Calculated properties

1. α-cristobalite SiO2(101) with 4.9 single silanols per nm², band of the symmetric C-H stretch of CH3 bonded to Si (3 modes per cell) at the reacting site before the step O-SiMe3* + AlMe3 → O-AlMe2* + SiMe4 (earlier: SiMe3(NMe2) binds at O-H and loses NMe2 as HNMe2), 1.6 nm² cell: r2SCAN+rVV10 (remark: such values missed their lab check in r2SCAN+rVV10) intensity-weighted ⟨ν̃_harm⟩ 3008 cm^-1, anharmonic wavenumber estimated from a Morse potential 2882 cm^-1, harmonic frequency ω of the deuterated analog (D for H) 2162 cm^-1
2. pristine Ru(0001), band of the antisymmetric Ru-C stretch of CH bonded to two C and Ru (mixed with the skeletal bend at CH bonded to two C and Ru; 2 modes per cell) at the reacting site after the step RuCp2 → C10H9Ru* + H* (RuCp2 dissociates at a C-H bond of a ring), 1.0 nm² cell: PBEsol (remark: such values missed their lab check in r2SCAN+rVV10; the product may have lower forms) intensity-weighted ⟨ν̃_harm⟩ 412 cm^-1
3. dimerized Si(100) slab (2×1 reconstruction, one terminal H per dimer atom), band of the rock of CH3 bonded to Al (the higher in wavenumber of 2 such; one mode per cell) at the reacting site after the step Si-H* + AlMe3 → Si-AlMe2* + CH4, 1.2 nm² cell: PBEsol (remark: the product may have lower forms) harm. freq. 706 cm^-1
4. pristine Mo(110), band of the skeletal bend at N bonded to two C and two Mo (the higher in wavenumber of 2 such; one mode per cell) at the reacting site after the step NMe2* → MeN=CH2* + H* (earlier: NMe2 is adsorbed alone), 1.1 nm² cell: r2SCAN+rVV10 (remark: such values missed their lab check in r2SCAN+rVV10; the product may have lower forms) harm. freq. 537 cm^-1, harmonic frequency ω of the deuterated analog (D for H) 480 cm^-1
5. a-InGaZnO4 terminated by OH at an areal density of 6.9 nm⁻², band of the C-C stretch of CH3 bonded to C (mixed with the rock of CH3 bonded to C; the higher in wavenumber of 2 such; one mode per cell) at the reacting site before the step O-AlMe(OiPr)* + H2O → O-Al(OH)(OiPr)* + CH4 (earlier: AlMe2(OiPr) monomer binds at O-H and loses Me as CH4), 1.2 nm² cell: r2SCAN+rVV10 (remark: such values missed their lab check in r2SCAN+rVV10; one small patch, and a learned potential made the glass) harm. freq. 1161 cm^-1, harmonic frequency ω of the deuterated analog (D for H) 922 cm^-1
6. monoclinic HfO2 (space group P21/c), defect pair of La replacing Hf and interstitial H, charge -2, C1 symmetry, local vibrational mode: the 3rd highest of 3: RPBE at r2SCAN's lattice harmonic frequency calculated in the 96-atom host supercell with one k-point 964 cm^-1
7. GaN, defect pair of B replacing Ga and a vacant Ga site, charge 0, C1 symmetry, local vibrational mode: the 2nd highest of 6: HSE06 at r2SCAN's lattice (remark: the ground state's spin is unsure; may lie within the host's longitudinal optical band) harm. freq. 778 cm^-1
8. cubic diamond (C), defect pair of substitutional N and substitutional Si, charge -1, Cs symmetry, local vibrational mode: the highest of 2: r2SCAN harm. freq. 1434 cm^-1, ν̃_harm (¹⁴N → ¹⁵N at the defect's N) 1412 cm^-1
9. 3C-SiC, defect pair of B replacing C and B replacing Si, 3C polytype, charge 0, C3v symmetry, local vibrational mode: the only one, mostly of atoms other than the defect's B and B, 2-fold degenerate, in a phonon gap: r2SCAN (remark: its lab check passed, but had no case like this) harm. freq. 671 cm^-1, harmonic mode frequency computed with fewer finite displacements for comparison across exchange-correlation functionals 673 cm^-1, ω_harm (¹¹B → ¹⁰B at both defect B atoms) 674 cm^-1
10. bare Ir(111), band of the Ir-C stretch of CH2 bonded to C and Ir (one mode per cell) at the reacting site before the step ZnEt* → Zn* + Et* (earlier: ZnEt2 dissociates at its bond to Et), 1.0 nm² cell: r2SCAN+rVV10 (remark: such values missed their lab check in r2SCAN+rVV10; noisy force constants) harm. freq. 481 cm^-1, harmonic frequency ω of the deuterated analog (D for H) 436 cm^-1
11. β-Si3N4(0001) with NH2 and NH coverages of 6.0 and 6.0 nm⁻², band of the Si-N stretch of NH2 bonded to Si (one mode per cell) at the reacting site after the step N-H* + SiH3(NiPr2) → N-SiH3* + HNiPr2, 1.5 nm² cell: r2SCAN+rVV10 (remark: such values missed their lab check in r2SCAN+rVV10; the product may have lower forms) harm. freq. 840 cm^-1, harmonic frequency ω of the deuterated analog (D for H) 797 cm^-1
12. HfZrO4 (space group Pc), defect pair of C replacing O and Si replacing Hf, polar orthorhombic phase, Hf and Zr in alternate (001) planes, charge +2, at a 4-fold site of O, C1 symmetry, local vibrational mode: the 3rd highest of 3, shared by the defect's Si and C: PBEsol at r2SCAN's lattice (remark: its lab check passed, but had no case like this; may lie within the host's longitudinal optical band) harm. freq. 823 cm^-1
13. cubic Y2O3 (space group Ia-3), Ca on Y's site next to interstitial H, charge 0, C1 symmetry, local vibrational mode: the highest of 3, mainly a stretch of O-H: RPBE at r2SCAN's lattice harm. freq. 3308 cm^-1
14. hydroxyl-covered (0001) face of alpha-Al2O3 with 15.3 bridged OH groups/nm², band of the antisymmetric Ru-C stretch of C bonded to O and Ru (mixed with the skeletal bend at Ru bonded to six C and O; rock of CH3 bonded to C; the lower in wavenumber of 2 such; one mode per cell) at the reacting site after the step Ru(dmbd)(CO)3 → Ru(dmbd)(CO)2* + CO (dmbd = 2,3-dimethylbutadiene), 1.4 nm² cell: rev-vdW-DF2 (remark: such values missed their lab check in r2SCAN+rVV10; the product may have lower forms) harm. freq. 450 cm^-1
15. GaP, defect pair of O replacing P and a vacant Ga site, charge 0, C3v symmetry, local vibrational mode: the highest of 2, 2-fold degenerate: PBEsol at r2SCAN's lattice harmonic frequency calculated in the 64-atom host supercell with one k-point 435 cm^-1
16. NH2/H-terminated AlN(10-10) (one NH2 on each surface Al, one H on each surface N), band of the symmetric N-H stretch of NH2 bonded to Hf (2 modes per cell) at the reacting site before the step N-H* + N-Hf(NH2)3* → (N)2Hf(NH2)2* + NH3 (earlier: HfCl4 binds at N-H and loses Cl as HCl, then NH3 replaces the grafted group's Cl with NH2, releasing HCl (three times)), 0.9 nm² cell: rev-vdW-DF2 intensity-weighted ⟨ν̃_harm⟩ 3389 cm^-1
17. bare Rh(111), band of the C-O stretch of O bonded to C and Rh (one mode per cell) at the reacting site after the step CoCp(CO)2 → Co(C5H5)(CO)* + CO*, 1.0 nm² cell: r2SCAN+rVV10 (remark: such values missed their lab check in r2SCAN+rVV10; the product may have lower forms) harm. freq. 1485 cm^-1, harmonic frequency ω of the deuterated analog (D for H) 1485 cm^-1